When a free-standing (-111) film of 2 cation layers cut from monoclinic (P21/c) Hf0.5Zr0.5O2 (Hf and Zr in alternate planes, in-plane lattice relaxed, with areas as cut, bare) is calculated with one-shot HSE06 on r²SCAN+rVV10 orbitals and geometries (remark: this method missed its lab check; the k-mesh can miss a band edge), the IP (bulk VBM, higher-vacuum-level side) is 7.97 eV and the ionization energy from the bulk VBM at the surface with the lower vacuum level is 7.84 eV.